Computed values

Task: estimate the r²SCAN+U result for Cu3ZnW4O16 (P1).
Answer: maximum local moment m_max 0.74 μ_B, magnetization 0.00 T and energetic preference for ferromagnetism over the lowest-lying alternative ordering -6 meV per magnetic atom

Q: What does Boltzmann equation in r²SCAN give for K₄MnBr₆ (R3̄c)?
A: The average relative linewidth ⟨Γ/ω⟩ at room temperature from the r2SCAN phonon Boltzmann equation is 8.70 %.

Q: What does r2SCAN give for LaPd₂Ga₃ (P6/mmm)?
A: The shear modulus μ is 50 GPa and the modulus of elasticity is 131 GPa.

Task: estimate the HSE06 result for Hg(OH)F (P2₁2₁2₁).
Answer: calculated energy band gap 2.7 eV

Task: estimate the PBEsol result for Nb₃B₃C (Cmcm).
Answer: resistivity of a square wire of width 8 nm at room temperature 34.0 μΩ-cm

Task: estimate the r²SCAN+rVV10 result for MgPd2Si (Cmcm).
Answer: bulk modulus B 125 GPa

Q: What does PBEsol give for NbVInC (P63mc)?
A: The net spin moment is 0.0 μB/atom.

Q: What does r²SCAN+rVV10 give for Sr5Si7 (P-62m)?
A: The V/N is 25 Å³/atom.